Within r2SCAN+rVV10, C₁₆H₆O₁₀Ti₂ in I4₁22 is found to have a bulk over shear modulus of 3.03, a longitudinal sound speed of 7.20 km/s, a transverse sound speed of 3.45 km/s, a mean sound speed of 3.87 km/s, a Debye temperature of 425 K and a minimum lattice thermal conductivity of 1.1 W/(m K).
TlMnIn₄S₈ in R3m was studied in r²SCAN, where its nearest neighbours (Mn–S) equals 2.49 Å, its nearest neighbours (In–S) equals 2.55 Å and its nearest neighbours (Tl–S) equals 2.63 Å.
Within r²SCAN, ScMgGaSn in Pmmm is found to have a permittivity at 633 nm (ε1) of -8.9 and a permittivity at 633 nm (ε2) of 25.
Ge4Se9 in Pca21 was studied in r2SCAN+rVV10, where its mean Bader charge (Ge) equals 1.01 e and its mean Bader charge (Se) equals -0.45 e.
Within r²SCAN, Cd2VO3(PO4) in Cm is found to have a field gradient Vzz (P) of 4.16 ×10²¹ V/m² and a field gradient's asymmetry (P) of 0.15.
Within r2SCAN+rVV10, Li2Hf(BO3)2 in P-3 is found to have an electron mass (in the ab plane) of 1.5 m_e and an electron mass (along c) of 3.3 m_e.
Within r²SCAN, Sr₂In₃ in Fdd2 is found to have a resistivity times mean free path along worst axis of 38.1 ×10⁻¹⁶ Ω m².
ZrPt₄ in Imma was studied in r²SCAN, where its field gradient Vzz (Zr) equals 2.61 ×10²¹ V/m², its field gradient's asymmetry (Zr) equals 0.23, its quadrupole coupling size (Zr) equals 11.1 MHz and its highest NQR line (Zr) equals 3.29 MHz.
SiP (silicon monophosphide) in C2/m was studied in r2SCAN+rVV10, where its gap slope with pressure equals -211 meV/GPa, its computed gap slope with log volume equals 4.62 eV, its computed least direct gap slope with log volume equals 4.85 eV and its hydrostatic bulk modulus equals 21.9 GPa.
Within r²SCAN, CaRh₂GaP in I4mm is found to have a reflectance (450 nm) of 42 %, a reflectance (550 nm) of 46 %, a reflectance (633 nm) of 52 % and a reflectance (650 nm) of 52 %.
Ni₁₅IrZn₄ in P4/mmm was studied in r²SCAN, where its nearest neighbours (Ni–Zn) equals 2.48 Å, its nearest neighbours (Ni–Ni) equals 2.49 Å and its nearest neighbours (Ni–Ir) equals 2.52 Å.
Mg₃PtAg₂ in P4/mmm was studied in r²SCAN, where its wavelength (dip in reflectance) equals 540 nm and its reflectance (dip in reflectance) equals 70 %.